First-principles data

[r2SCAN-D4//ωB97X-D3(BJ)] dissociative (e,2e) ionization of gas-phase In(AsH3) to AsH3⁺ and neutral In (remark: not checked against measurements): reaction threshold energy from thermochemistry at 0 K = 9.84 eV
[r2SCAN+rVV10] polar Pca2₁ phase of ZrO2 with 6.25 cat.% Ce, (001) film at +3% biaxial strain, one quasi-random Zr30Ce2O64 cell, single domain, axis 1 the long one and 3 along the polarization as counted from fluorite (remark: not checked against measurements): elastic constant C44 = 76 GPa, elastic constant C55 = 47 GPa, elastic constant C66 = 78 GPa
[r2SCAN+rVV10] amorphous Al2O3 with 7.2 OH per nm², reaction [CH3O3S]* + Mo(CO)6 → [CH3O3S]Mo(CO)5* + CO at a full inhibitor layer of methanesulfonic acid (bound by MeSO3H + OH* → CH3SO3* + H2O; 3.6 per nm²), less one molecule per cell,, 1.11 nm² cell (remark: not checked against measurements; one patch of a glass that a learned potential made; the slab has a lower form): TS energy relative to separated reactants = 0.75 eV, activation energy from the adsorbed state = 1.50 eV, adsorbed-product state energy with respect to the isolated reactants = 0.27 eV, ΔE, separated reactants → separated products = 0.28 eV
[HSE06] Fe_W–H_ad complex in free-standing monolayer 2H-WS2 (remark: such sites, shapes and spins missed their lab check): separation between the Fe atom and its closest neighbour, S, for q = 0 = 2.34 Å, q_Bader(Fe), charge state 0 = 1.08 e, separation between the H atom and its closest neighbour, S, for q = 0 = 1.35 Å, height of the H atom above the outermost atomic plane (q = 0) = 1.13 Å, q_Bader(H), charge state 0 = 0.04 e, net magnetic moment from spin at q = -1 = 4 Bohr magnetons